Task: estimate the HSE06 result for an O vacancy with one H 3.3 Å away (charge 0; as H on metal; the missing O was bonded to 3 Ga; the metals nearest to the vacant site are Ga at 1.4 Å, Ga at 1.8 Å, Ga at 2.2 Å, Ga at 3.2 Å and Ga at 3.6 Å) in amorphous indium-gallium oxide (1:5 In:Ga) (remark: not checked against measurements; a learned potential made the glass).
Answer: energy above the average of the two neighbouring charge states (positive values indicate a form that is never stable) 1.52 eV

Task: estimate the HSE06 result for an O vacancy holding one H (charge 0; as H on metal; the missing O was bonded to 5 Zn; nearest metals Zn at 2.0 Å, Zn at 2.2 Å, Zn at 2.2 Å, Zn at 2.4 Å and Zn at 2.4 Å) in amorphous gallium-zinc oxide (1:5 Ga:Zn) (remark: not checked against measurements; a learned potential made the glass; it may ionize in a larger cell).
Answer: energy above the average of the two neighbouring charge states (positive values indicate a form that is never stable) 0.28 eV

Q: What does HSE06 give for an O vacancy with one H 4.2 Å away (charge 0; as H on metal; the missing O was bonded to 1 In and 2 Ga; the metals nearest to the vacant site are In at 1.9 Å, Zn at 2.0 Å, In at 2.4 Å, In at 2.5 Å and Ga at 3.4 Å) in a-InGaZnO (In:Ga:Zn = 4:1:1) (remark: not checked against measurements; a learned potential made the glass; the structure isn't a minimum in HSE06)?
A: The energy above the average of the two neighbouring charge states (positive values indicate a form that is never stable) is 1.70 eV.